Simulation summary

- BaSrYTaO6 (I-4): LDA (remark: doubtful: it includes the strain energy of another functional's geometry) mixing enthalpy with respect to I4/m Ba2YTaO6 and I4/m Sr2YTaO6 5.687 meV atom⁻¹